{"compound": "Al6GaPdBa2", "space_group": "#166", "method": "r2SCAN", "Vzz(Ba) [×10²¹ V/m²]": -9.40, "ηQ(Ba)": 0.02, "unsigned quadrupole coupling constant (QCC) of Ba [MHz]": 53.6, "Ba NQR frequency ν_NQR (highest line) [MHz]": 26.8, "Vzz(Pd) [×10²¹ V/m²]": -0.32, "ηQ(Pd)": 0.19}
{"compound": "α-Bi2Se3", "method": "r2SCAN+rVV10", "Vzz(Bi) [×10²¹ V/m²]": 1.56, "ηQ(Bi)": 0.00, "unsigned quadrupole coupling constant (QCC) of Bi [MHz]": 15.9, "Bi NQR frequency ν_NQR (highest line) [MHz]": 2.66}
{"compound": "Nb2Ta8Ti", "space_group": "#12", "method": "r2SCAN", "Vzz(Ti) [×10²¹ V/m²]": 0.17, "ηQ(Ti)": 0.72, "unsigned quadrupole coupling constant (QCC) of Ti [MHz]": 0.991, "Ti NQR frequency ν_NQR (highest line) [MHz]": 0.201, "Vzz(Nb) [×10²¹ V/m²]": -2.32, "ηQ(Nb)": 0.41}
{"compound": "Rh4Ni5Co", "space_group": "#12", "method": "r2SCAN", "Vzz(Co) [×10²¹ V/m²]": 1.98, "ηQ(Co)": 0.08, "unsigned quadrupole coupling constant (QCC) of Co [MHz]": 20.1, "Co NQR frequency ν_NQR (highest line) [MHz]": 4.30}
{"compound": "CuSm2As3O", "space_group": "#62", "method": "r2SCAN", "Vzz(Cu) [×10²¹ V/m²]": 0.67, "ηQ(Cu)": 0.06, "unsigned quadrupole coupling constant (QCC) of Cu [MHz]": 3.57, "Cu NQR frequency ν_NQR (highest line) [MHz]": 1.78, "Vzz(O) [×10²¹ V/m²]": 0.95, "ηQ(O)": 0.04}
{"compound": "InV8Nb3", "space_group": "#156", "method": "r2SCAN", "Vzz(In) [×10²¹ V/m²]": 1.24, "ηQ(In)": 0.00, "unsigned quadrupole coupling constant (QCC) of In [MHz]": 23.2, "In NQR frequency ν_NQR (highest line) [MHz]": 3.87}
{"compound": "Ga7PtLa2", "space_group": "#115", "method": "r2SCAN", "Vzz(La) [×10²¹ V/m²]": -3.40, "ηQ(La)": 0.02, "unsigned quadrupole coupling constant (QCC) of La [MHz]": 17.0, "La NQR frequency ν_NQR (highest line) [MHz]": 3.63}
{"compound": "CeRb2Te3O12", "space_group": "#166", "method": "r2SCAN", "Vzz(Rb) [×10²¹ V/m²]": -0.68, "ηQ(Rb)": 0.00, "unsigned quadrupole coupling constant (QCC) of Rb [MHz]": 2.21, "Rb NQR frequency ν_NQR (highest line) [MHz]": 1.10, "Vzz(Ce) [×10²¹ V/m²]": -18.1, "ηQ(Ce)": 0.00}
{"compound": "Fr2KYI6", "space_group": "Fm-3m", "method": "r2SCAN+rVV10", "Vzz(Fr) [×10²¹ V/m²]": 0.00, "Vzz(K) [×10²¹ V/m²]": 0.00, "Vzz(Y) [×10²¹ V/m²]": 0.00, "Vzz(I) [×10²¹ V/m²]": 11.1, "ηQ(I)": 0.00, "unsigned quadrupole coupling constant (QCC) of I [MHz]": 184}
{"compound": "GaBiSr2Se5", "space_group": "#36", "method": "r2SCAN+rVV10", "Vzz(Bi) [×10²¹ V/m²]": -14.7, "ηQ(Bi)": 0.23, "unsigned quadrupole coupling constant (QCC) of Bi [MHz]": 150, "Bi NQR frequency ν_NQR (highest line) [MHz]": 24.8, "Vzz(Ga) [×10²¹ V/m²]": -3.80, "ηQ(Ga)": 0.26}
{"compound": "Bi2CaS2F4", "space_group": "#139", "method": "r2SCAN", "Vzz(F) [×10²¹ V/m²]": -2.27, "ηQ(F)": 0.31}
{"compound": "Y2Sc2CBi2", "space_group": "#139", "method": "r2SCAN", "Vzz(C) [×10²¹ V/m²]": 0.82, "ηQ(C)": 0.00, "Vzz(Bi) [×10²¹ V/m²]": 1.69, "ηQ(Bi)": 0.00, "unsigned quadrupole coupling constant (QCC) of Bi [MHz]": 17.2, "Bi NQR frequency ν_NQR (highest line) [MHz]": 2.87}
{"compound": "Nb2SnMg2O8", "space_group": "#15", "method": "r2SCAN", "Vzz(Nb) [×10²¹ V/m²]": 9.32, "ηQ(Nb)": 0.71, "unsigned quadrupole coupling constant (QCC) of Nb [MHz]": 72.1, "Nb NQR frequency ν_NQR (highest line) [MHz]": 11.5}
{"compound": "Sn4Rh2Sr3", "space_group": "#12", "method": "r2SCAN", "Vzz(Rh) [×10²¹ V/m²]": 4.46, "ηQ(Rh)": 0.67}
{"compound": "Nb5Se2S2", "space_group": "#12", "method": "r2SCAN", "Vzz(Se) [×10²¹ V/m²]": 5.51, "ηQ(Se)": 0.74, "Vzz(S) [×10²¹ V/m²]": 1.46, "ηQ(S)": 0.29, "unsigned quadrupole coupling constant (QCC) of S [MHz]": 2.45, "S NQR frequency ν_NQR (highest line) [MHz]": 1.24}
{"compound": "Ag6(PF6)F6", "space_group": "R-3", "method": "r2SCAN", "Vzz(Ag) [×10²¹ V/m²]": -6.57, "ηQ(Ag)": 0.57, "Vzz(P) [×10²¹ V/m²]": 0.02}